| Crystal | Space group | System | Theory | Remark | Result | measured |
|---|---|---|---|---|---|---|
| YN | Fm-3m, no. 225 | fixed ScN cell | PBE | - | bulk modulus B 397 GPa | - |
| ordered Ga0.5Al0.5As0.875Sb0.125 | Pm, no. 6 | uniaxially strained by -2% along [001] | HSE06@PBE | - | calculated band-gap energy 1.22 eV | - |
| ordered CaCl0.4Br1.6 | P4/n, no. 85 | - | r²SCAN | - | average volume per atom 27.6 Å^3/atom | - |
| SbAlP2 | P-4m2 | - | PBE | - | average volume per atom 25.3 Å^3/atom | - |
| Pb3Zr2SnO9 | Amm2, no. 38 | - | PBE+U | - | average volume per atom 14.9 Å^3/atom | - |
| NaLi2F3 | P2/m | +1% biaxial strain in the (010) plane, other dimensions held | PBEsol | - | ⟨d_NN⟩ 2.102 Å; shortest Na–neighbor distance in the first coordination shell 2.175 Å; maximum first-shell Na–neighbour separation r_max 2.217 Å | - |
| ordered Sc0.5In0.5N | R-3m, no. 166 | uniaxially strained by -4.5% along [0001] | r²SCAN | without LO-TO splitting | maximum zone-center phonon frequency (no LO-TO splitting) 615 1/cm | - |
| tetragonal PbTiO3 | - | biaxial ε_∥ = +2%, (001) plane | PBE | - | lattice parameter along the a axis 3.919 Å; c-axis lattice parameter 4.531 Å; crystallographic density D_x 7.233 g cm⁻³; ⟨d_NN⟩ 2.003 Å; shortest Ti–neighbor distance in the first coordination shell 1.745 Å; maximum first-shell Ti–neighbour separation r_max 1.745 Å | unstrained PbTiO3 (P4mm): density 7.9 g/cm³ (single crystal); unstrained PbTiO3 (tetragonal perovskite, P4mm): a = 3.905 Å (293 K) |